Al3 Co4 Fe2 Ni1 (R-3m, #166) | r²SCAN | formation energy: -0.4 eV per atom
C2 Hg2 Ta3 (R-3m, #166) | GGA-PBEsol | formation energy: -0.4 eV per atom
B31 NiSi | revTPSS | formation energy: -0.6 eV per atom; vs experiment: formation enthalpy = -21.41 kcal/mol, or -0.4642 eV/atom (298 K)
Al1 Br4 I2 Y1 (P-1, #2) | r²SCAN+D4 | formation energy: -1.5 eV per atom
Ag1 Mo2 O6 (Pm, #6) | r²SCAN | formation energy: -1.8 eV per atom
Al2 Na2 O12 P2 Si1 Sr1 (I41/acd, #142) | r²SCAN | formation energy: -2.8 eV per atom
Au6 Cu18 In1 Te1 (Amm2, #38) | r²SCAN | formation energy: 0.0 eV per atom
C8 Cd1 Hf4 Nb6 Sn4 (P2/m, #10) | r²SCAN | formation energy: -0.6 eV per atom
Ba3 In1 Ir1 O3 (P4/nmm, #129) | r²SCAN | formation energy: -2.0 eV per atom
C2 Ca1 Mg1 O6 (P-4n2, #118) | r²SCAN | formation energy: -2.3 eV per atom; vs experiment: C2 Ca1 Mg1 O6 (dolomite, R-3): formation enthalpy = -2325.2 kJ/mol (298 K, assessed for consistency with phase equilibria)
Ti2TcFe (P4/mmm), no spin | r²SCAN | formation energy: -0.4 eV per atom
Bi4 C3 In2 Zr6 (C2/m, #12) | r²SCAN | formation energy: -0.6 eV per atom
C2 Ni1 Ra1 (I-4m2, #119), treated as non-magnetic | r²SCAN+rVV10 | formation energy: 0.0 eV per atom
Ge2 Si13 Ti33 (I422, #97) | r²SCAN | formation energy: -0.6 eV per atom
Mo1 O4 Zr1 (I41/amd, #141) | r²SCAN+U | formation energy: -2.9 eV per atom
LaMgIn (P-62m) | r²SCAN | formation energy: -0.5 eV per atom
Ra7Ba25O32 (R-3m) | r²SCAN | formation energy: -2.7 eV per atom
As12 Co4 Tl1 (Im-3, #204) | r²SCAN | formation energy: -0.2 eV per atom
Mn3 Os2 Si1 (Immm, #71) | r²SCAN | formation energy: -0.2 eV per atom
O40 Pa1 Ta8 V7 (Cm, #8) | r²SCANh | formation energy: -2.9 eV per atom
KHf2TiN4 (R3m) | r²SCAN | formation energy: -1.6 eV per atom
Ba1 Ir1 Li1 O6 Sr1 (P4/nmm, #129) | r²SCAN | formation energy: -2.0 eV per atom
Cs1 Sc4 Si1 Te4 (R-3m, #166) | r²SCAN+rVV10 | formation energy: -1.3 eV per atom
Bi2 C3 O9 (R-3c, #167) | HSE | formation energy: -1.3 eV per atom
Cs1 S3 Se3 (P-1, #2) | r²SCAN+rVV10 | formation energy: -0.3 eV per atom
Mg1 Na2 O4 Si1 (Pc, #7) | HSE | formation energy: -2.5 eV per atom
Sr3CaHfO6 (R-3c) | r²SCAN | formation energy: -3.3 eV per atom
Cu1 O6 Ru1 Ti1 (Cmmm, #65) | r²SCANh | formation energy: -1.6 eV per atom
In32Sn7TeS32 (P1) | HSEsol | formation energy: -0.6 eV per atom
Ti2S3 (P63/mmc) | r²SCAN | formation energy: -1.5 eV per atom
As12 Ga23 Ge2 P11 (P3m1, #156), treated as non-magnetic | HSE | formation energy: -0.4 eV per atom
Co15 Si8 Ti8 (F-43m, #216) | r²SCAN | formation energy: -0.7 eV per atom